Computed values

Compound & System & Theory & Remark & Result \\
\hline
amorphous Si2N2O with 1.7 NH2, 3.4 OH and 3.4 NH per nm² & reaction N-H* + BCl3 → N-BCl2* + HCl, 1.18 nm² cell, gas at 10 Pa & transition-state theory on r2SCAN+rVV10 & this method missed its lab check on sticking probabilities; its edge-sharing tetrahedra may be unusually reactive; one patch of a glass that a learned potential made; the slab has a lower form; with estimated vibrations & base-10 logarithm of the reactive sticking coefficient, 250 °C 0.0 \\
H-covered diamond(001)-2×1 & neutral N atom on C's site, 1.01 nm² cell & HSE06-D3(BJ)//r2SCAN+rVV10 & r2SCAN+rVV10 missed its lab check; a carrier lies partly on the slab's underside; includes a rearrangement of the surface & E$_{seg}$, 9th → 2nd layer (negative if favorable) -0.48 eV; segregation energy from layer 9 to layer 3 (between dimer rows), negative if favorable -0.10 eV; E$_{seg}$, 9th → 3rd layer, under a dimer row (negative if favorable) -0.81 eV; energy change on moving the atom from the ninth to the fourth layer, between dimer rows -0.22 eV \\